Calculated properties

Cl-for-Ti substitution at the (011) twin boundary of C54-TiSi2 (3.53 solute atoms per nm², with a the shortest axis and c the longest) was studied in PBEsol + Landauer transport (remark: the same calculation in r2SCAN missed its lab check on pure metals' clean boundaries; may not be converged), where its excess specific resistance relative to the clean boundary equals 1.01 fΩ m², its ASR (area-specific resistance) equals 1.80 fΩ m², its mean reflection coefficient for electrons equals 52.3 % and its ballistic Landauer conductance per unit area equals 0.2912 ×10¹⁵ S/m². Within HSE06//r2SCAN+rVV10, the removal of one surface atom as InF3(g) on initially bare bixbyite-type In2O3(111) after O → 2 F exchange at 5.1 O sites per nm² (1.78 nm² cell) (remark: not checked against measurements; a rebuilt layer, which a real surface needn't reach; an upper bound) is found to have an E_removal (easiest site found, any ligands from the surface) of 4.36 eV.